Computed values

MgO<sub>3</sub>V [Cmcm], Ti<sub>V</sub>, 1 in 6 / r²SCAN / substitution energy: -1.76 eV
Co<sub>2</sub>IrNi [P4/mmm], Al<sub>Co</sub>, 1 in 16 / GGA-PBEsol / substitution energy: -1.53 eV
SSe<sub>3</sub>W<sub>2</sub> [P3m1], Sb<sub>W</sub> (site 4 of 4), 1 in 12 / r²SCAN (remark: doubtful: it includes the strain energy of another functional's geometry) / substitution energy: 4.84 eV
Ag<sub>2</sub>Ge<sub>4</sub>La<sub>3</sub>Rh<sub>2</sub> [Immm], Pd<sub>Ag</sub>, 1 in 6 / GGA-PBEsol (remark: doubtful: it relaxed to a cell whose proportions differ from the given one's by over 8%) / substitution energy: -1.12 eV
GaSbTa<sub>6</sub> [Pm-3], Nb<sub>Ta</sub>, 1 in 24 / GGA-PBEsol / substitution energy: -0.20 eV
Sc2SbSe [P-6m2], Sn substituting for Sb, 1 in 12 / HSE / substitution energy: 1.05 eV
Pt<sub>2</sub>ScY [P2<sub>1</sub>/m], Co<sub>Pt</sub> (10-fold site), 1 in 16 / HSE / substitution energy: 3.19 eV
delafossite CuO<sub>2</sub>Sc [R-3m], Rh<sub>Cu</sub>, 1 in 13 / MACE-MPA-0 (machine-learned potential) / substitution energy: 1.49 eV
Se<sub>3</sub>TeW<sub>2</sub> [Pmm2], Sb<sub>Te</sub>, 1 in 4 / rVV10 / substitution energy: 1.17 eV
CsI<sub>5</sub>Rb<sub>4</sub> [R-3m], Sr<sub>Rb</sub> (site 2 of 2), 1 in 12 / HSE (remark: doubtful: it includes the strain energy of another functional's geometry) / substitution energy: 1.33 eV
orthorhombic As<sub>2</sub>Si, In<sub>Si</sub> (site 1 of 2), 1 in 16 / HSE06+D3(BJ) / substitution energy: 1.01 eV
CaSO4 [P6422], Mg substituting for Ca, 1 in 6 / r²SCAN / substitution energy: 2.40 eV
ikunolite (Bi4S3) [R-3m], Te substituting for S (6-fold site), 1 in 12 / rVV10 / substitution energy: 0.95 eV
Mg<sub>2</sub>Pd<sub>3</sub>Sn<sub>3</sub> [P6<sub>3</sub>/mcm], Cd<sub>Mg</sub>, 1 in 8 / rMS-RPBEl (remark: doubtful: it includes the strain energy of another functional's geometry) / substitution energy: 0.64 eV
AgBC4N4 [P-43m], Ga substituting for B, 1 in 4 / r²SCAN+rVV10 / substitution energy: 1.19 eV
Mo<sub>2</sub>O<sub>9</sub>Zn<sub>3</sub> [P2<sub>1</sub>/m], P<sub>O</sub> (site 5 of 7), 1 in 36 / GGA-PBEsol / substitution energy: 5.19 eV